With mBEEF, we obtain for RbAgHgTe2(100) surface (C2/m, #12) (20.6 Å thick film) an ionization energy of 4.15 eV.